Calculations on PVO₄ [Cmmm] (biaxially strained by +2.4% in the (001) plane) with PET-OMat-S (machine-learned potential) yield an elastic strain energy of 12.86 meV/atom and a ⟨σ∥⟩ (tension positive) of 8.968 GPa.
With MACE-MPA-0 (machine-learned potential), we obtain for a free-standing 2D crystal of ordered PtSe₀.₂₅S₁.₇₅ (biaxial strain ε∥ = +0.5%) an elastic strain energy of 0.577 meV/atom and a mean in-plane stress (σxx + σyy)/2 (negative in compression) of 0.506 N/m.
Calculations on NbP [P6̄m2] (biaxially strained by -0.75% in the (101̄0) plane) with PET-OMAD-S (machine-learned potential) yield an elastic strain energy of 1.901 meV/atom and a ⟨σ∥⟩ (tension positive) of -2.463 GPa.
With DFT (PBEsol), we obtain for CsRbSnI₆ [F4̄3m] (+2.25% strain along [111], no Poisson relaxation) an elastic strain energy of 1.281 meV/atom and a uniaxial normal stress (compression negative) of 0.426 GPa.
With DFT (PBE), we obtain for MgCd₅S₃Te₃ [Pm] (biaxially strained by +2.4% in the (001) plane) (remark: doubtful) an elastic strain energy of 7.676 meV/atom.
With DFT (PBEsol), we obtain for Ni₅Al₃ [Cmmm] (biaxially strained by -1% in the (001) plane) an elastic strain energy of 2.281 meV/atom and a ⟨σ∥⟩ (tension positive) of -3.030 GPa.
Calculations on Cr₃B₄ [Immm] (biaxially strained by +3% in the (100) plane) with PET-MAD-S 1.6 (machine-learned potential) yield an elastic strain energy of 26.80 meV/atom and a ⟨σ∥⟩ (tension positive) of 17.92 GPa.
Calculations on a free-standing 2D crystal of BiSbSe₃ (-1% uniaxial strain along the shortest lattice vector) with PET-OMAD-S (machine-learned potential) yield an elastic strain energy of 0.400 meV/atom and an in-plane uniaxial stress (+ tensile, − compressive) of -0.468 N/m.
With SevenNet-l3i5 (machine-learned potential), we obtain for MgVPCl [P4/mmm] (-2.25% biaxial strain in the (001) plane) (remark: doubtful: it relaxed to a cell whose proportions differ from the given one's by over 8%) an elastic strain energy of 7.051 meV/atom and a ⟨σ∥⟩ (tension positive) of -2.635 GPa.
With DFT (PBEsol), we obtain for Cu₆InAuS₄ [R3̄] (biaxially strained by -0.5% in the (101̄0) plane) (remark: doubtful: the cells may differ in a second way, such as a distortion that only some of them made, so their differences needn't come from the stated change) an elastic strain energy of -0.091 meV/atom and a ⟨σ∥⟩ (tension positive) of -0.095 GPa.
With Stillinger-Weber (force field), we obtain for a sheet of W2Mo2S5Se3 (+1.2% uniaxial strain in its plane, at right angles to a shortest lattice vector) an elastic strain energy of 1.417 meV/atom and an in-plane uniaxial stress (+ tensile, − compressive) of 1.278 N/m.
Calculations on AcN [P6₃mc] (+1.5% biaxial (0001) strain at constant perpendicular cell length) with DFT (r2SCAN) yield an elastic strain energy of 6.573 meV/atom and a ⟨σ∥⟩ (tension positive) of 2.732 GPa.
With CHGNet 0.3.0 (machine-learned potential), we obtain for Ba₄Bi₃ [I4̄3d] (biaxially strained by +0.75% in the (111) plane) an elastic strain energy of 0.341 meV/atom and a ⟨σ∥⟩ (tension positive) of 0.150 GPa.
With GFN1-xTB (tight binding), we obtain for Ga₄P₂AsSb [I4̄] (biaxially strained by -0.8% in the (110) plane) an elastic strain energy of 1.174 meV/atom and a ⟨σ∥⟩ (tension positive) of -0.985 GPa.
Calculations on ordered Cd₀.₅Zn₀.₅O [P3m1] (biaxially strained by +1.5% in the (101̄0) plane) with SevenNet-l3i5 (machine-learned potential) yield an elastic strain energy of 2.868 meV/atom and a ⟨σ∥⟩ (tension positive) of 2.114 GPa.
Calculations on BiSb₃Te₆ [R3m] (biaxially strained by +1.5% in the (0001) plane) with PBE+D3(BJ) yield an elastic strain energy of 2.995 meV/atom and a ⟨σ∥⟩ (tension positive) of 0.977 GPa.
Calculations on MgInAlO₄ [Imma] (uniaxial [001] strain of -1%) with BLYP yield an elastic strain energy of 0.513 meV/atom and a uniaxial normal stress (compression negative) of -1.309 GPa.
With DFT (PBEsol), we obtain for wurtzite AlSb (biaxially strained by +0.8% in the (0001) plane) an elastic strain energy of 1.347 meV/atom and a ⟨σ∥⟩ (tension positive) of 0.935 GPa.
Calculations on rutile SnO₂ (+2.4% biaxial (110) strain at constant perpendicular cell length) with SevenNet-l3i5 (machine-learned potential) yield an elastic strain energy of 20.23 meV/atom and a ⟨σ∥⟩ (tension positive) of 10.10 GPa.
Calculations on 3R-MoS2 [R3m] (+1.5% biaxial strain in the (0001) plane, other dimensions held) with PBE+D3(BJ) yield an elastic strain energy of 6.385 meV/atom and a ⟨σ∥⟩ (tension positive) of 4.115 GPa.
Calculations on Ru2CuAl6 [C2/m] (+3% shear strain between [010] and [100]) with PET-MAD-S 1.6 (machine-learned potential) yield an elastic strain energy of 4.713 meV/atom and a shearing stress (τ) of 3.681 GPa.
With PET-OMat-S (machine-learned potential), we obtain for cubic BaTiO3 [Pm-3m] (-3.6% uniaxial strain along [110], other dimensions held) an elastic strain energy of 17.62 meV/atom and a uniaxial normal stress (compression negative) of -12.48 GPa.
Calculations on Ta₂WMoSe₈ [P3m1] (biaxially strained by +3% in the (0001) plane) with PBE+D3(BJ) yield an elastic strain energy of 23.18 meV/atom and a ⟨σ∥⟩ (tension positive) of 5.862 GPa.
With DFT (PBE), we obtain for In2PAs [R3m] (+1.2% biaxial strain in the (0001) plane) an elastic strain energy of 2.772 meV/atom and a ⟨σ∥⟩ (tension positive) of 1.308 GPa.
Calculations on PtNi3 [C2/m] (+2% uniaxial strain along [010], other dimensions held) with SevenNet-0 (machine-learned potential) yield an elastic strain energy of 5.779 meV/atom and a uniaxial normal stress (compression negative) of 7.349 GPa.
With RPBE, we obtain for NaCl-type LaP (biaxially strained by +1.2% in the (001) plane) an elastic strain energy of 3.990 meV/atom and a ⟨σ∥⟩ (tension positive) of 1.816 GPa.
Calculations on a free-standing 2D crystal of ZnO (biaxial strain ε∥ = +1.5%) with DFT (PBEsol) yield an elastic strain energy of 8.532 meV/atom and a mean in-plane stress (σxx + σyy)/2 (negative in compression) of 2.669 N/m.
Calculations on CrWN₂ [P3̄m1] (uniaxial [0001] strain of -1%) with SevenNet-l3i5 (machine-learned potential) yield an elastic strain energy of 2.648 meV/atom and a uniaxial normal stress (compression negative) of -8.991 GPa.
Calculations on Cd₃F₂Br₂Cl₂ [Fmmm] (uniaxial [001] strain of +1%) with DFT (PBE) yield an elastic strain energy of 0.181 meV/atom and a uniaxial normal stress (compression negative) of 0.291 GPa.
With SevenNet-l3i5 (machine-learned potential), we obtain for Ag₂PdSn [Pm] (biaxially strained by -2% in the (001) plane) an elastic strain energy of 4.502 meV/atom and a ⟨σ∥⟩ (tension positive) of -1.932 GPa.
With PET-MAD-S 1.6+D3(BJ) (machine-learned potential), we obtain for 10H-ZnS (+1.5% biaxial (0001) strain at constant perpendicular cell length) an elastic strain energy of 4.912 meV/atom and a ⟨σ∥⟩ (tension positive) of 2.635 GPa.
With rigid-ion Morse (force field), we obtain for ordered Sn₀.₅Si₀.₅O₂ [P2] (biaxially strained by -1.2% in the (100) plane) an elastic strain energy of 0.685 meV/atom and a ⟨σ∥⟩ (tension positive) of -0.606 GPa.